According to optB88-vdW//rev-vdW-DF2, the CH3NH* fragmentation step giving CH3* + NH* on a θ-CuAl2(001) slab terminated by Al (remark: the same calculation in rev-vdW-DF2 missed its lab check) has an activation barrier relative to the adsorbed reactant of 1.76 eV.